Simulation summary

LaScIn₆ (space group P4/mmm), +3.6% biaxial strain in the (001) plane, other dimensions held by DFT (PBE) (remark: doubtful) => near-Fermi-level density of states (DOS, window half-width ≈ 0.2 eV) 0.511 states/eV per atom
MnPb (space group Pm3̄m) by DFT-LDA => near-Fermi-level density of states (DOS, window half-width ≈ 0.2 eV) 1.357 states/eV per atom, spin polarization near the Fermi level -66.62 %, maximum local spin moment 3.595 μ_B
Ge₅C₃ (space group P3m1), at 12 GPa by GFN1-xTB (tight binding) => near-Fermi-level density of states (DOS, window half-width ≈ 0.2 eV) 0.322 states/eV per atom
Hf4ZrCN4 (space group Imm2), -0.8% biaxial strain in the (001) plane by DFT (PBEsol) => near-Fermi-level density of states (DOS, window half-width ≈ 0.2 eV) 0.278 states/eV per atom, elastic strain energy 2.779 meV/atom, avg. in-plane stress (+ = tension) -4.712 GPa